Computed values

InGaAl2N4 (space group C2/m) was studied in GW (G0W0@HSE06), where its calculated direct band gap equals 3.751 eV.